{"formula": "VGaF6", "sg": "R-3", "xc": "PBEsol+SOC", "largest spin moment on one atom [μB]": 1.852, "largest orbital moment on one atom, in size [μB]": 0.072}
{"formula": "Ge4C", "sg": "R3m, No. 160", "xc": "DFT-PBEsol", "lowest optical phonon at the zone centre (negative if imaginary) [cm⁻¹]": 48.48}
{"formula": "PdO2", "sg": "P63mc, No. 186", "xc": "rev-vdW-DF2", "shear modulus (Hill average) [GPa]": 42.13, "Young's modulus (Hill average) [GPa]": 106.2, "elastic constant C11 [GPa]": 291.3, "elastic constant C12 [GPa]": 89.83, "elastic constant C13 [GPa]": 29.72}
{"formula": "CsLuS2O8", "sg": "P-3m1, No. 164", "xc": "DFT-r2SCAN", "remark": "doubtful", "hole mass (harmonic mean over directions) [m_e]": 4.863}